First-principles data

When an extra V atom in amorphous Ti37Al27C36 (relaxed from the largest voids, mean over sites) is calculated with DFT-r2SCAN (remark: a learned potential made the glass), the m_V at the local minimum is 0.7 μ_B and the separation of the vanadium atom from its closest neighbor in the relaxed state is 2.04 Å.
We ran DFT-r2SCAN on substitutional V solute on the Cu site at a coherent (111) twin boundary in Cu in Fm3̄m and found that its m_V at the fault-plane nearest site is 2.08 μ_B and its magnetic moment of the vanadium atom at a site remote from the fault plane is 2.00 μ_B.
When V substituting for Ta at the unstable stacking fault for 1/2[11̄1] slip on (110) in Ta in Im3̄m is calculated with DFT-r2SCAN, the m_V at the fault-plane nearest site is 1.18 μ_B and the magnetic moment of the vanadium atom at a site remote from the fault plane is 1.48 μ_B.